Computed values

compound & space group & system & method & result & lab value \\
\hline
TlScHf$_{2}$N$_{2}$ & P6$_{3}$/mmc, no. 194 & - & DFT (LDA) & bulk elastic modulus 179 GPa & - \\
HfZr$_{3}$Fe$_{6}$Al$_{2}$ & R3m, no. 160 & - & DFT (r2SCAN) & maximum local magnetic moment 2.34 μB; saturation magnetisation μ_0M_s 0.00 T; magnitude of the spin polarisation P at the Fermi energy 0.00 %; ferromagnetic stabilization energy relative to the lowest competing magnetic order -9 meV per magnetic atom & - \\
Cs$_{2}$GaTaSe$_{4}$S & C2/m, no. 12 & - & DFT (r2SCAN) & high-frequency dielectric constant ε$_{∞}$ (r2SCAN) 4.04 & - \\
La$_{2}$Mo$_{2}$O$_{7}$ & Pnnm, no. 58 & - & r2SCAN+U & calculated density 6.56 g/cm³; ΔE vs. competing phases 67 meV per atom & - \\
NiPdSi2 & P21/m & (001) surface, no spin & DFT (r2SCAN) & specific surface energy 1.53 J m⁻² & - \\
Ba$_{2}$Th$_{3}$O$_{8}$(10$\bar{2}$) surface & P$\bar{1}$, no. 2 & - & DFT (r2SCAN) & specific surface energy 0.68 J m⁻² & - \\
Nb$_{3}$Ir$_{5}$ & Amm2, no. 38 & - & DFT (r2SCAN) & heat of formation -0.58 eV atom⁻¹ & - \\
Na4Ag4GaAl7O16 & P1 & (10-1) surface & DFT (r2SCAN) & specific surface energy 1.29 J m⁻² & - \\
Mo$_{2}$CoAl$_{3}$ & P6$_{3}$/mmc, no. 194 & - & DFT (r2SCAN) & bulk elastic modulus 191 GPa & - \\
InGa$_{7}$O$_{12}$(110) surface & P$\bar{1}$, no. 2 & - & DFT (r2SCAN) & specific surface energy 0.61 J m⁻² & - \\
Fe$_{2}$As & P$\bar{6}$2m, no. 189 & - & OFR2 & maximum local magnetic moment 2.35 μB; saturation magnetisation μ_0M_s 0.99 T; magnitude of the spin polarisation P at the Fermi energy 66 %; ferromagnetic stabilization energy relative to the lowest competing magnetic order 37 meV per magnetic atom & Fe2As (Cu2Sb type, P4/nmm): ordered moment = 2.05 μB (for Fe, site M(II)) \\
NaCaNd3GeS4 & Cm & - & DFT (r2SCAN) & calculated density 4.64 g/cm³; ΔE vs. competing phases 66 meV per atom & - \\
NaSr$_{5}$GeSe$_{5}$ & Cm, no. 8 & - & DFT (r2SCAN) & atomic volume 30.6 Å^3/atom & - \\
Mg$_{3}$ZnTe$_{4}$ & P3m1, no. 156 & - & r2SCAN+rVV10 & heat of formation -0.82 eV atom⁻¹ & - \\
HP2O3 & P1 & - & DFT (r2SCAN) & calculated density 1.76 g/cm³; energy of cohesion 4.46 eV atom⁻¹ & - \\
AgCuHgGeS4 & I-4 & Ni on Cu's site & r2SCAN, against HSE06's band edges & defect donor level below the conduction band edge 0.26 eV; depth ΔE of the deepest defect level from the closer of E$_{c}$ and E$_{v}$ 0.26 eV; classical energy barrier to non-radiative capture at the defect 0.51 eV; acceptor-related photoluminescence band maximum ħω_max 0.60 eV & - \\
MgZnHfS$_{4}$ & P4$_{1}$22, no. 91 & - & r2SCAN+rVV10 & atomic volume 20.2 Å^3/atom & - \\
LiSrLaMg$_{3}$N$_{4}$ & C2/m, no. 12 & - & hybrid DFT (HSE06) & calculated electronic band gap 2.48 eV & - \\
Zn2GaGeSiAs5 & C2221 & (150) surface & r2SCAN+rVV10 & specific surface energy 0.91 J m⁻² & - \\
KGd(CO$_{3}$)$_{2}$ & Pmc2$_{1}$, no. 26 & - & hybrid DFT (HSE06) & calculated minimum direct band gap 5.61 eV & - \\
LaBiOSe$_{2}$ & P4/nmm, no. 129 & - & hybrid DFT (HSE06) & calculated minimum direct band gap 1.03 eV; calculated electronic band gap E$_{g}$ with SOC included 0.44 eV & - \\
Gd$_{7}$Cu$_{16}$TaO$_{32}$ & C2, no. 5 & - & hybrid DFT (HSE06) & calculated electronic band gap 1.33 eV & - \\
Zn3(BO3)2 & Pnnm & (121) surface & DFT (r2SCAN) & specific surface energy 0.81 J m⁻² & - \\
GdGe26Si26Sb & R3m & - & DFT (r2SCAN) & heat of formation 0.04 eV atom⁻¹ & - \\